Calculated properties

- rock-salt ScS (Fm-3m): LDA density of states within about 0.4 eV of the Fermi energy 0.484 states/eV per atom